First-principles data

compound & system & theory & remark & solute segregation energy, referenced to a substitutional site in bulk RuAl (negative values favour segregation) [eV] \\
\hline
Al substituting for Ru at the Σ5 (310)[001] symmetric tilt grain boundary in CsCl-type RuAl & substituting for Ru 1.2 Å from the boundary plane, one antisite atom per 0.84 nm² & r2SCAN & not checked against measurements & 0.63 \\